BEEF-vdW on rescaled rev-vdW-DF2 geometries run on single S impurity on a subsurface Ni site 3.4 Å deep in ferromagnetic Ni(100) (remark: the same calculation in rev-vdW-DF2 missed its lab check on pure metals) finished: E_sub (S vs. H2S(g) − H2(g), Ni vs. FM solid Ni) = 0.56 eV, impurity segregation energy, E(this site) − E(same site type 5.2 Å deep) = 0.01 eV
r2SCAN+rVV10 on rescaled rev-vdW-DF2 geometries run on substitutional O on one Si site 3.1 Å below the Si-terminated C54-TiSi2(111) surface, O relaxes to an off-site position, axes chosen so that a < b < c (remark: the same calculation in rev-vdW-DF2 missed its lab check on pure metals; the clean surface is partly reconstructed) finished: ΔE for host + H2O(g) → host with O replacing one Si + H2(g) + Si(s) = 1.32 eV, impurity segregation energy, E(this site) − E(same site type 4.4 Å deep) = -0.30 eV
r2SCAN+rVV10 on rescaled rev-vdW-DF2 geometries run on NiSi(010) slab with one As atom substituted at the Si site 1.6 Å below its Ni/Si-terminated surface, shortest axis b, longest axis c (remark: the same calculation in rev-vdW-DF2 missed its lab check on pure metals; metastable, as a structure with a displaced host atom lies lower) finished: reaction energy of As-for-Si substitution by AsH3 gas, with 3/2 H2(g) and solid Si as by-products = 0.05 eV, impurity segregation energy, E(this site) − E(same site type 5.0 Å deep) = -0.01 eV
rev-vdW-DF2 run on Ta in place of one Al atom 4.3 Å below the Al/Rh-terminated RhAl(110) surface (remark: this method missed its lab check on pure metals) finished: substitution energy E_sub (Ta on the Al site, elemental solid reference states) = 1.50 eV
rev-vdW-DF2 run on Br in place of one Co atom 1.9 Å below the ferromagnetic Co(0001) surface (remark: this method missed its lab check on pure metals) finished: substitutional defect formation energy E_f (Br source: gaseous HBr − ½ H2, Co sink: ferromagnetic solid Co) = 3.33 eV, impurity segregation energy, E(this site) − E(same site type 4.0 Å deep) = 0.24 eV
BEEF-vdW on rescaled rev-vdW-DF2 geometries run on silicon replacing one aluminum atom in the outermost layer of the (110) surface of NiAl terminated by aluminum and nickel (remark: the same calculation in rev-vdW-DF2 missed its lab check on pure metals) finished: substitution energy E_sub (Si on the Al site, elemental solid reference states) = 0.16 eV, impurity segregation energy, E(this site) − E(same site type 4.2 Å deep) = -0.26 eV
BEEF-vdW on rescaled rev-vdW-DF2 geometries run on Ti5Si3(0001) slab with one F atom substituted at the Ti site 3.8 Å below its Si/Ti-terminated surface, relaxed F position: off-site (remark: the same calculation in rev-vdW-DF2 missed its lab check on pure metals) finished: substitution energy of F for Ti (F referenced to gas-phase HF minus ½ H2, Ti to solid Ti) = 3.64 eV
rev-vdW-DF2 run on niobium replacing one aluminum atom in the outermost layer of the (111) surface of Al3Sc terminated by aluminum and scandium (remark: this method missed its lab check on pure metals) finished: substitution energy E_sub (Nb on the Al site, elemental solid reference states) = 1.61 eV, impurity segregation energy, E(this site) − E(same site type 4.9 Å deep) = 0.43 eV
RPBE on rescaled rev-vdW-DF2 geometries run on S in place of one Ta atom in the top plane of the Ta(110) surface, S relaxes off the site (remark: the same calculation in rev-vdW-DF2 missed its lab check on pure metals) finished: ΔE for host + H2S(g) → host with S replacing one Ta + H2(g) + Ta(s) = -1.66 eV, impurity segregation energy, E(this site) − E(same site type 4.6 Å deep) = -2.34 eV
rev-vdW-DF2 run on N in place of one Nb atom 2.2 Å below the Nb(110) surface, N relaxes off the site (remark: this method missed its lab check on pure metals; metastable, as a structure with a displaced host atom lies over 1 eV lower) finished: reaction energy of N-for-Nb substitution by NH3 gas, with 3/2 H2(g) and solid Nb as by-products = 0.94 eV, impurity segregation energy, E(this site) − E(same site type 4.6 Å deep) = 0.23 eV
r2SCAN+rVV10 on rescaled rev-vdW-DF2 geometries run on Mg-doped Pd(100) (one substitutional dopant, site 3.9 Å below the surface) (remark: the same calculation in rev-vdW-DF2 missed its lab check on pure metals) finished: substitution energy E_sub (Mg on the Pd site, elemental solid reference states) = -2.13 eV
RPBE on rescaled rev-vdW-DF2 geometries run on stepped Ir(211) with one Ir atom at a depth of 0.7 Å replaced by Al (remark: the same calculation in rev-vdW-DF2 missed its lab check on pure metals) finished: substitution energy E_sub (Al on the Ir site, elemental solid reference states) = -1.97 eV, impurity segregation energy, E(this site) − E(same site type 4.6 Å deep) = -0.66 eV
BEEF-vdW on rescaled rev-vdW-DF2 geometries run on Ta in place of one Mo atom 3.1 Å below the Si-terminated tetragonal MoSi2(112) surface (remark: the same calculation in rev-vdW-DF2 missed its lab check on pure metals) finished: substitution energy E_sub (Ta on the Mo site, elemental solid reference states) = 0.51 eV, impurity segregation energy, E(this site) − E(same site type 5.0 Å deep) = -0.05 eV
RPBE on rescaled rev-vdW-DF2 geometries run on Pt-doped Mo(100) (one substitutional dopant, site 1.4 Å below the surface) (remark: the same calculation in rev-vdW-DF2 missed its lab check on pure metals) finished: substitution energy E_sub (Pt on the Mo site, elemental solid reference states) = 0.05 eV, impurity segregation energy, E(this site) − E(same site type 4.6 Å deep) = -0.14 eV
RPBE on r2SCAN geometries run on Rh at an Nb site in a-Ni60Nb40, site-averaged (remark: not checked against measurements; a learned potential made the glass; only 2 sites gave a value) finished: E_sub with μ_Rh and μ_Nb set to the bulk elements = -0.32 eV
rev-vdW-DF2 run on one C atom filling a single W vacancy 5.1 Å beneath the Si-terminated (112) facet of tetragonal-phase WSi2, relaxed C position: off-site (remark: this method missed its lab check on pure metals; metastable, as a structure with a displaced host atom lies lower) finished: ΔE_sub for C replacing W, with μ(C) = E(CH4, gas) − 2 E(H2, gas) and μ(W) = E(solid W) per atom = 6.21 eV